Calculated properties

r2SCAN meta-GGA run on Ca2CdP2 [Cmc21] finished: bulk modulus = 53 GPa